Computed values

Compound	Symmetry	Theory	Bulk modulus [GPa]
B₅NbSc₂	#51	r²SCAN	218
B₉OsRe₃Ru₂	#186	r²SCAN	346
BeP₂	#15	r²SCAN	95
IrSiTc₆	#187	r²SCAN	320